Calculated properties

r2SCAN run on Ni2Nb4N (Fd-3m) finished: reflectance trough wavelength = 450 nm, reflectance at the dip = 51 %
r2SCAN run on Al2Ag4MgSr (R-3m) finished: reflectance trough wavelength = 490 nm, reflectance at the dip = 51 %
r2SCAN run on Zr3Te (P4/mmm) finished: reflectance trough wavelength = 400 nm, reflectance at the dip = 43 %
r2SCAN run on Ga3NiY (Pnma) finished: reflectance trough wavelength = 550 nm, reflectance at the dip = 50 %